Formula	Symmetry	System	Theory	Remark	Result
Pb4SnS2Te3	C2/m	Sn(Te)[0] (site 1 of 2), 30 atoms per supercell	PBEsol	doubtful: the cell's symmetry or starting geometry may have kept it from a lower structure	calculated gap between filled and empty levels 0.000 eV
Bi3Te2S	P-3m1	-	revPBE+D3(BJ)	-	calculated gap between filled and empty levels 0.000 eV
In4Al2As3Sb3	P3m1	neutral Sb-on-In antisite (site 1 of 4), 36-atom cell	PBE	-	calculated gap between filled and empty levels 0.000 eV
ordered Ge0.8Si0.2	P-1	V(Ge)[0] (site 4 of 4), 30 atoms per supercell	LAK	-	calculated gap between filled and empty levels 0.000 eV
W2Mo2S3Se5	Pm	Cu(i)[0], 24 atoms per supercell	GFN1-xTB (tight binding)	-	calculated gap between filled and empty levels 0.000 eV
KBiF6	Ia-3	-	PBE0@PBE	-	calculated gap between filled and empty levels 5.779 eV
TaNbO5	Pm	N(O) (site 3 of 5), 5% N doping	PBE	-	calculated gap between filled and empty levels 0.744 eV
Ga8P3As2Sb3	Pm	Sn substituting for Sb (site 3 of 3), 1 in 6	RPBE+D3	-	calculated gap between filled and empty levels 0.000 eV
SiGe	P-3m1	neutral Cu interstitial, 36-atom cell	r2SCAN	-	calculated gap between filled and empty levels 0.000 eV
ZrGeTe	P4/nmm	Hf substituting for Zr, 6.25% Hf	LDA	-	calculated gap between filled and empty levels 0.000 eV
InGaAsSb	Pm	S(Sb) (next to 3 Ga and 1 In), 12.5% S doping	optB88-vdW	-	calculated gap between filled and empty levels 0.000 eV
InAlPSb	Pmm2	Zn(Al), site fraction 1/8	PBEsol	-	calculated gap between filled and empty levels 0.000 eV
Sr2ZrSnO6	I4/m	N(O) (6-fold site), 8.33% N doping	HSEsol	doubtful: the cell's symmetry or starting geometry may have kept it from a lower structure	calculated gap between filled and empty levels 0.000 eV
diamond-cubic Ge	Fd-3m	P(Ge), site fraction 1/54	GFN1-xTB (tight binding)	-	calculated gap between filled and empty levels 0.000 eV
Ba2ZrTiO6	Fm-3m	V(O)[0] (site 2 of 3), 30 atoms per supercell	PBEsol	-	calculated gap between filled and empty levels 0.000 eV
BaSrHf2O6	Cmmm	O(i)[0], 30 atoms per supercell	HSE06@PBE	-	calculated gap between filled and empty levels 2.677 eV; net spin moment of the cell 2 μB; largest spin moment on one atom 0.703 μB